{"formula": "monoclinic TiS₃ (titanium trisulfide)", "sg": "P2₁/m", "xc": "QSGW", "theoretical band gap [eV]": 1.2, "measured": "band gap 1.3 eV"}
{"formula": "monoclinic Cu₂ZnSiSeS₃", "sg": "Pc", "xc": "DFT-r2SCAN", "theoretical band gap [eV]": 1.9}
{"formula": "monoclinic FeRh₃Sb₈", "sg": "P2/m", "xc": "DFT-r2SCAN", "theoretical band gap [eV]": 0.0}
{"formula": "rhombohedral Ba₁₆Zr₃Ti₁₂WO₄₈", "sg": "R3m", "xc": "DFT-HSE06", "theoretical band gap [eV]": 0.1}
{"formula": "Ba3Sr2Ta4O15", "sg": "P-3m1", "xc": "DFT-r2SCAN", "theoretical band gap [eV]": 3.5}
{"formula": "orthorhombic Cd₂OS", "sg": "Pna2₁", "xc": "DFT-HSE06", "theoretical band gap [eV]": 1.6}
{"formula": "cubic Zn₄Te₃Se", "sg": "P-43m", "case": "start: r²SCAN", "xc": "GW (G0W0 from r2SCAN)", "theoretical band gap [eV]": 2.4}
{"formula": "monoclinic HfZr₃S₆", "sg": "C2/m", "xc": "r2SCAN+rVV10", "theoretical band gap [eV]": 0.0}